DFT results

Q: What does DFT-r2SCAN give for KAgF₃ (space group Pnma, No. 62)?
A: The dE_g/dP is -43.0 meV/GPa, the calculated band gap volume deformation potential is 2.13 eV, the calculated dE_g^dir/d ln V is 1.57 eV, the log-log slope of magnetic moment versus volume is 0.04 and the hydrostatic bulk modulus is 49.6 GPa.

Q: What does DFT-r2SCAN give for Cu₂MgIn₂S₅ (space group Cm, No. 8)?
A: The dE_g/dP is 50.1 meV/GPa, the calculated band gap volume deformation potential is -3.49 eV, the calculated dE_g^dir/d ln V is -3.49 eV and the hydrostatic bulk modulus is 69.7 GPa.

Q: What does r²SCAN+rVV10 give for Y₄Te₃S₄ (space group C2/m, No. 12)?
A: The dE_g/dP is -39.8 meV/GPa, the calculated band gap volume deformation potential is 2.25 eV, the calculated dE_g^dir/d ln V is 2.02 eV and the hydrostatic bulk modulus is 56.5 GPa.

Q: What does r²SCAN+rVV10 give for C12H8O4 (space group P-1)?
A: The dE_g/dP is -139 meV/GPa, the calculated band gap volume deformation potential is 2.07 eV, the calculated dE_g^dir/d ln V is 1.08 eV and the hydrostatic bulk modulus is 14.9 GPa.

Q: What does DFT-r2SCAN give for spinel Y₂MgS₄?
A: The dE_g/dP is -21.6 meV/GPa, the calculated band gap volume deformation potential is 1.44 eV, the calculated dE_g^dir/d ln V is 1.44 eV and the hydrostatic bulk modulus is 66.7 GPa.

Q: What does DFT-r2SCAN give for BaB₂S₆ (space group Cmce, No. 64)?
A: The dE_g/dP is -49.2 meV/GPa, the calculated band gap volume deformation potential is 1.34 eV, the calculated dE_g^dir/d ln V is 1.53 eV and the hydrostatic bulk modulus is 27.1 GPa.

Task: estimate the r²SCAN+U result for Zn₂FeTeO₆ (space group P1, No. 1).
Answer: dE_g/dP 5.5 meV/GPa, calculated band gap volume deformation potential -0.90 eV, calculated dE_g^dir/d ln V -0.90 eV, log-log slope of magnetic moment versus volume 0.02 and hydrostatic bulk modulus 164 GPa

Q: What does DFT-r2SCAN give for Ag₂MnTi₂S₆ (space group P3̄1m, No. 162)?
A: The dE_g/dP is -57.2 meV/GPa, the calculated band gap volume deformation potential is 3.49 eV, the calculated dE_g^dir/d ln V is 2.61 eV, the log-log slope of magnetic moment versus volume is 0.18 and the hydrostatic bulk modulus is 60.9 GPa.

Task: estimate the DFT-r2SCAN result for NaMg₃(HPO₄)₂(PO₄) (space group C2/c, No. 15).
Answer: dE_g/dP 82.4 meV/GPa, calculated band gap volume deformation potential -8.67 eV, calculated dE_g^dir/d ln V -8.72 eV and hydrostatic bulk modulus 105 GPa

Q: What does DFT-r2SCAN give for RhSiTe (space group P2₁/c, No. 14)?
A: The dE_g/dP is 9.9 meV/GPa, the calculated band gap volume deformation potential is -1.23 eV, the calculated dE_g^dir/d ln V is -1.99 eV and the hydrostatic bulk modulus is 124 GPa.

Q: What does DFT-r2SCAN give for Rb5SiO4(OH) (space group C2/m)?
A: The dE_g/dP is 185 meV/GPa, the calculated band gap volume deformation potential is -6.03 eV, the calculated dE_g^dir/d ln V is -5.80 eV and the hydrostatic bulk modulus is 32.6 GPa.

Q: What does DFT-r2SCAN give for MgTiPd₂Bi₂ (space group I4̄2d, No. 122)?
A: The dE_g/dP is 51.0 meV/GPa, the calculated band gap volume deformation potential is -4.86 eV, the calculated dE_g^dir/d ln V is -4.86 eV and the hydrostatic bulk modulus is 95.4 GPa.

Task: estimate the r²SCAN+rVV10 result for C₁₁H₁₁NOS₂ (space group P1̄, No. 2).
Answer: dE_g/dP -27.4 meV/GPa, calculated band gap volume deformation potential 0.32 eV, calculated dE_g^dir/d ln V 0.32 eV and hydrostatic bulk modulus 11.6 GPa

Q: What does DFT-r2SCAN give for Be4Te3Se (space group P-4m2)?
A: The dE_g/dP is -37.6 meV/GPa, the calculated band gap volume deformation potential is 2.38 eV, the calculated dE_g^dir/d ln V is 2.38 eV and the hydrostatic bulk modulus is 63.4 GPa.

Q: What does r²SCAN+rVV10 give for As₂O₃ (space group C2, No. 5)?
A: The dE_g/dP is -144 meV/GPa, the calculated band gap volume deformation potential is 2.41 eV, the calculated dE_g^dir/d ln V is 1.08 eV and the hydrostatic bulk modulus is 16.8 GPa.
Experimentally, As2O3 (amorphous) has a bulk modulus of 10.9 GPa.

Task: estimate the DFT-r2SCAN result for Ag₃PS₄ (space group P4̄3n, No. 218).
Answer: dE_g/dP 38.0 meV/GPa, calculated band gap volume deformation potential -2.25 eV, calculated dE_g^dir/d ln V -2.07 eV and hydrostatic bulk modulus 59.2 GPa